| crystal | space group | case | method | electronic density of states near the Fermi level (within about 0.2 eV) [states/eV per atom] | spin polarization P close to the Fermi level [%] | largest atomic spin magnetic moment [μB] |
|---|---|---|---|---|---|---|
| IrNi5 | C2/m | (110) surface, 12.8 Å film | r²SCAN | 1.069 | -64.99 | 0.963 |